First-principles data

- damiaoite (In2Pt), -2.4% biaxial strain in the (111) plane: r2SCAN (remark: without LO-TO splitting) highest optical phonon frequency at Γ 148 cm-1
- Bi4Hf3Y4Zr in C2/m: r2SCAN (remark: without LO-TO splitting) highest optical phonon frequency at Γ 197 cm-1
- Pd2Ta5 in I4/mmm: HSE06 (remark: without LO-TO splitting) highest optical phonon frequency at Γ 194 cm-1
- CaCu5-type Pt5Sr, -2.4% biaxial strain in the (10-10) plane: r2SCAN (remark: without LO-TO splitting) highest optical phonon frequency at Γ 224 cm-1
- D022-GaMn3, -2% uniaxial strain along [001]: PBEsol (remark: without LO-TO splitting) highest optical phonon frequency at Γ 281 cm-1
- InTi2W in P4/mmm: PBEsol (remark: without LO-TO splitting) highest optical phonon frequency at Γ 289 cm-1
- AlSiSrZn2 in Imm2: HSE06 (remark: without LO-TO splitting) highest optical phonon frequency at Γ 343 cm-1
- Pb2SSe2Sn in P-3m1, +1% biaxial strain in the (10-10) plane: r2SCAN (remark: without LO-TO splitting) highest optical phonon frequency at Γ 201 cm-1
- Mg3CdSe4 in P-4m2: PBE0-1/3 (remark: without LO-TO splitting) highest optical phonon frequency at Γ 329 cm-1
- CuTlTe2 in I-42d, -1% biaxial strain in the (001) plane: PET-MAD-S 1.6 (machine-learned potential) (remark: without LO-TO splitting) highest optical phonon frequency at Γ 181 cm-1
- CdMg3O2S2 in C2: PBEsol (remark: without LO-TO splitting) highest optical phonon frequency at Γ 524 cm-1
- MgPb2SSe2 in Imm2, on the lattice of Pb2CdSSe2: r2SCAN (remark: without LO-TO splitting) highest optical phonon frequency at Γ 205 cm-1
- MgTe in F-43m, -0.8% biaxial strain in the (001) plane: r2SCAN (remark: without LO-TO splitting) highest optical phonon frequency at Γ 243 cm-1; vs measured: unstrained MgTe (phase not stated): zone-centre TO phonon = 235 cm⁻¹ (300 K, Raman spectroscopy)
- Cs2CdTe2 in Ibam: r2SCAN (remark: without LO-TO splitting) highest optical phonon frequency at Γ 151 cm-1
- Ca3NbO9Sn2 in P-3m1: MACE-MPA-0 (machine-learned potential) (remark: without LO-TO splitting) highest optical phonon frequency at Γ 718 cm-1
- BaCaBiBr in R-3m: PBEsol (remark: without LO-TO splitting) highest optical phonon frequency at Γ 169 cm-1